{"compound": "low-density a-InGaZnO4 (ρ = 4.75 g/cm³)", "system": "O atom (neighbours Ga at 1.85 Å (which has 4 O), Zn at 1.99 Å (4 O), In at 2.07 Å (5 O)), pristine, quenched model 4, 1 eV broadening, energies calibrated against the measured ZnO peak", "method": "r2SCAN with a full core hole", "remark": "not checked against measurements; a learned potential made the glass", "peak cross-section of the O K-edge absorption (1st of 3 peaks) [Mb]": 0.99, "peak cross-section of the O K-edge absorption (2nd of 3 peaks) [Mb]": 0.73, "peak cross-section of the O K-edge absorption (3rd of 3 peaks) [Mb]": 0.77}